Calculated properties

When Hg<sub>2</sub>SeTe (P3m1) is calculated with PBE+D3(BJ), the frequency of the lowest Γ-point optical mode (negative values denote imaginary frequencies) is 13.03 cm^-1.

When Mg<sub>3</sub>ZnO<sub>4</sub> (Cmmm) (-1% biaxial strain in the (001) plane) is calculated with DFT-PBEsol, the frequency of the lowest Γ-point optical mode (negative values denote imaginary frequencies) is 160.5 cm^-1.